Calculated properties

Q: What does r²SCAN+rVV10 give for a ferroelectric Pca2_1 ZrO2(111) film sandwiched between Ru(0001) electrodes under short-circuit conditions (6 cation planes thick, hcp Ru strained to fit the film, abrupt single-domain model, polarization counted from cubic fluorite, polarized from bottom to top, with one O vacancy just above cation plane 1 from the bottom (by its place in the cubic fluorite), on a site that is fourfold in the bulk, one per 46 Å², neutral cell) (remark: not checked against measurements)?
A: The vacancy–Zr NN distance in the optimized structure is 2.19 Å and the vacancy–O NN distance in the optimized structure is 2.00 Å.

Task: estimate the r²SCAN+rVV10 result for a short-circuited RuO2(100)/ZrO2(001)/RuO2(100) capacitor with a polar Pca2_1 film and O-terminated electrodes (8 cation planes thick, rutile RuO2 strained to fit the film, abrupt single-domain model, polarization counted from cubic fluorite, polarized from bottom to top, with one O moved from the film's outermost layer into the electrode at the bottom interface, one per 80 Å², neutral cell) (remark: not checked against measurements; an electrode reconstructed; the film's middle turned into the tetragonal phase).
Answer: vacancy–Zr NN distance in the optimized structure 2.18 Å, vacancy–Ru NN distance in the optimized structure 2.00 Å, vacancy–O NN distance in the optimized structure 2.12 Å, optimised nearest-neighbour separation of the displaced oxygen from ruthenium 1.97 Å and distance from the moved O to the nearest O (after relaxation) 1.40 Å